zinc-blende GaAs [F-43m], B on Ga's site next to O on As's site, charge 0, spin 1/2, about C3v symmetry, nucleus: As with 1 B at 2.06 Å and 3 Ga at 2.47 to 2.49 Å, 2.06 Å from the atom with the most spin, mean of 3 alike
functional: DD-PBE0 on HSE06 geometries
remark: this charge is never the stable one; the isotropic part lacks core polarization
isotropic hyperfine coupling to arsenic-75: -23.3 MHz
axial hyperfine interaction parameter b for ⁷⁵As (where A∥ = a + 2b): 3.13 MHz